Simulation summary

Cr3MnAl2 (space group P4mm) by r2SCAN, with independent particles → Im(ñ) of the film at 248 nm 2.41, thin-film refractive index (n) at λ = 248 nm 1.88
ScTbGe (space group #139) by r2SCAN → mass density 6.57 g cm⁻³, energy above the convex hull of competing phases -30 meV per atom, DOS at EF 0.54 per eV per atom
Ir₂DySi₂(1 0 4) slab (space group #139) by r2SCAN → specific surface energy 1.9 J/m^2
RuMgLaBaO₆ (space group #216) by r2SCAN → mass density 6.57 g cm⁻³, energy above the convex hull of competing phases 33 meV per atom, energy of cohesion 5.74 eV atom⁻¹
La₃SbSe₂ (space group #71) by r2SCAN, for the best-conducting or the mean polarisation (remark: above a zero of ε1 at 1.49 eV that is too damped to count) → lowest plasmon energy for the most conductive or the average polarisation 11.26 eV
RuMo₄(101̄1) slab (space group #166) by r2SCAN → specific surface energy 3.0 J/m^2
Pd₆LiTe (space group #139) by r2SCAN → bulk resistivity at room temperature 12 micro-ohm cm
Ba₃SeO₆ (space group #148) by HSEsol → formation energy -2.2 eV atom⁻¹